Computed values

According to PBEsol, SrNbSbO6 (Cm) has an isotropic shear modulus μ (Hill approximation) of 43.19 GPa, a polycrystalline Young's modulus (Hill) of 111.3 GPa, an isotropic Poisson ratio (VRH) of 0.288, an isotropic aggregate VP of 5.399 km/s and a S-wave velocity of the polycrystalline material of 2.945 km/s.
At the PET-OMAD-S (machine-learned potential) level, BaSrIr2Ge6 (Amm2) shows an isotropic shear modulus μ (Hill approximation) of 33.49 GPa, a polycrystalline Young's modulus (Hill) of 89.18 GPa, a highest Γ-point phonon frequency of the simulation cell of 248.7 cm⁻¹, a ΔH_mix relative to BaIrGe3 (I4mm) and SrIrGe3 (I4mm) of 1.915 meV/atom, an isotropic Poisson ratio (VRH) of 0.331 and an isotropic aggregate VP of 3.945 km/s.